DFT results

The (10-1) surface of CdZr(AsO4)2 [No. 12] (against: Si) was studied in HSE06, as a correction to r2SCAN+rVV10 (remark: about 1.4 eV less on a face of like energy), where its E_vac − E_VBM (HSE06) equals 8.52 eV and its depth of the HSE06 conduction band minimum below the vacuum level equals 3.74 eV.

Within r2SCAN+rVV10, In2GeSe [No. 122] is found to have a net magnetic moment μ of 0.0 μ_B/atom.

Within r2SCAN+rVV10, Sc4SiTe3 [No. 13] is found to have a formation energy of -1.3 eV per atom.

intermetallic VRu3 [No. 194] was studied in r²SCAN, where its calculated density equals 10.94 g/cc, its signed distance to the hull of all other phases (positive above) equals 71 meV per atom, its cohesive energy of the solid equals 6.01 eV per atom and its DOS at EF equals 1.25 per eV per atom.

La2Sn2O7 [Fd-3m] was studied in r2SCANh, where its net magnetic moment μ equals 0.0 μ_B/atom.

Within a search for surface states (r2SCAN), Be2PN3 [Cmc21] (face: (1 0 0), atoms: as cut) is found to have a calculated portion of the bandgap spanned by surface states of 1.16 eV, a calculated energy by which filled surface states extend into the bandgap of 0.14 eV and a calculated extent of unoccupied surface states into the band gap of 1.02 eV.

Within HSE, BaGa2Te2Se2 [No. 66] is found to have a calculated band gap of 1.8 eV.

Within HSE, AgZn2InS4 (silver zinc indium sulfide) [No. 82] is found to have a volume per atom of 22 A^3/atom.